Calculated properties

At the r2SCAN+rVV10 level, EtSH adsorbed on bare monoclinic ZrO2(-111) (coverage 0.75 × 10¹⁴ cm⁻², molecular state) shows a shortest S-Zr bond length between adsorbate and surface of 2.82 Å, a shortest S-H···O hydrogen bond length, from adsorbate H to acceptor O of 1.88 Å and a largest Δr(S–H) upon adsorption of 0.030 Å.

According to r2SCAN+rVV10, the H2S/ZrN(100) adsorption system with a bare substrate (coverage 0.73 × 10¹⁴ cm⁻², molecular state) (remark: the program warned about an electronic state; at best metastable, as a reacted form is lower in r2SCAN+rVV10) has a shortest S-Zr bond length between adsorbate and surface of 2.84 Å and a largest Δr(S–H) upon adsorption of 0.011 Å.